First-principles data

[r2SCAN+rVV10] PdAg15 (space group P-6m2): elongation of the equilibrium shape = 1, flatness of the equilibrium shape = 1, share of the equilibrium shape on its main form of face = 39 %, mean surface energy of the equilibrium shape = 1.27 J/m², formation energy of a 5 nm particle = 0.155 eV per atom, sphericity of the equilibrium shape = 0.95
[r²SCAN] FeSb2 (space group Pnnm): elongation of the equilibrium shape = 1.22, flatness of the equilibrium shape = 1.05, share of the equilibrium shape on its main form of face = 36 %, mean surface energy of the equilibrium shape = 0.83 J/m², formation energy of a 5 nm particle = 0.215 eV per atom
[r2SCAN+rVV10] LaBi6SbS12 (space group P21/m): elongation of the equilibrium shape = 1.38, flatness of the equilibrium shape = 1.19, share of the equilibrium shape on its main form of face = 24 %, mean surface energy of the equilibrium shape = 0.42 J/m², formation energy of a 5 nm particle = -0.595 eV per atom, sphericity of the equilibrium shape = 0.88
[r²SCAN] CdTi₈B₁₄Sb (space group #164): elongation of the equilibrium shape = 1, share of the equilibrium shape on its main form of face = 97 %, sphericity of the equilibrium shape = 0.15